First-principles data

Compound & System & Functional & Remark & E$_{TS}$ − E$_{IS}$, with the adsorbed reactant as initial state [eV] & Transition-state energy relative to the gas-phase reactant [eV] \\
\hline
the reaction ScCp2Cl* → ScCpCl* + (Cp)* on Al/Sc-terminated Al3Sc(111) precovered with 6.9 CH3 per nm² & 2.03 nm² cell & r²SCAN+rVV10//rev-vdW-DF2 & the same calculation in rev-vdW-DF2 missed its lab check on clean surfaces' barriers; the barrier may be far too high, as the path may not begin at the reactant's lowest pose; DFT didn't follow the whole path & 1.83 & 0.99 \\